Computed values

Calculations on the reaction O-H* + O-Mn(iPr-amd)* → (O)2Mn* + HiPr-amd (later ligand exchange; following O-H* + Mn(iPr-amd)2 → O-Mn(iPr-amd)* + HiPr-amd; the grafted Mn is bonded to one O and one OH of the surface; iPr-amd = N,N'-diisopropylacetamidinato) on OH-covered a-SiO<sub>2</sub> with 4.1 OH nm⁻² (1.45 nm² surface cell) with transition-state theory on HSE06-D3(BJ)//r2SCAN+rVV10 (remark: r2SCAN+rVV10 missed its lab check on barriers; a second program differs on some of this step's energies; one patch of a glass that a learned potential made; the products lie above the transition state) yield a log10 of the rate constant of crossing the barrier in s⁻¹ (100 °C) of 11.7, a log10 of the rate constant of crossing the barrier in s⁻¹ (200 °C) of 11.9, a log10 of the rate constant of crossing the barrier in s⁻¹ (300 °C) of 12.0 and a log10 of the rate constant of crossing the barrier in s⁻¹ (400 °C) of 12.1.

Calculations on the reaction Al-N-H* + SiH2Cl2 → Al-N-SiH2Cl* + HCl (next cycle's ligand exchange; following N-H* + AlMe3 → N-AlMe2* + CH4 and then N-AlMe2* + NH3 → N-AlMe(NH2)* + CH4 and then N-AlMe(NH2)* + NH3 → N-Al(NH2)2* + CH4; the grafted Al is bonded to one N and two NH2 of the surface) on β-Si<sub>3</sub>N<sub>4</sub>(0001) slab with 6.0 NH<sub>2</sub> and 6.0 NH surface sites per nm² (1.50 nm² supercell) with transition-state theory on r2SCAN+rVV10 (remark: this method missed its lab check on barriers; the products lie above the transition state) yield a log10 of the rate constant of crossing the barrier in s⁻¹ (from the adsorbed state, 100 °C) of 6.3, a log10 of the rate constant of crossing the barrier in s⁻¹ (from the adsorbed state, 200 °C) of 7.5, a log10 of the rate constant of crossing the barrier in s⁻¹ (from the adsorbed state, 300 °C) of 8.3 and a log10 of the rate constant of crossing the barrier in s⁻¹ (from the adsorbed state, 400 °C) of 8.8.